Calculated properties

Crystal & Symmetry & Case & Theory & Result \\
\hline
monoclinic zirconia & - & (010) in-plane biaxial strain of +1.6%, no out-of-plane cell relaxation & PBEsol & E$_{strain}$ 6.921 meV/atom; avg. in-plane stress (+ = tension) 6.164 GPa \\
ferric oxide (Fe$_{2}$O$_{3}$) & R$\bar{3}$c & (0001) in-plane biaxial strain of -1.5% & MACE-MPA-0 (machine-learned potential) & E$_{strain}$ 4.594 meV/atom; avg. in-plane stress (+ = tension) -4.454 GPa \\
sodium telluride (Na$_{2}$Te) & Fm$\bar{3}$m & +0.8% axial strain in the [111] direction & PBE & E$_{strain}$ 0.189 meV/atom; uniaxial stress σ (positive in tension) 0.231 GPa \\
BaBiO$_{2}$Br & I4mm & -1% axial strain in the [110] direction & PET-OMAD-S (machine-learned potential) & E$_{strain}$ 0.659 meV/atom; uniaxial stress σ (positive in tension) -0.990 GPa \\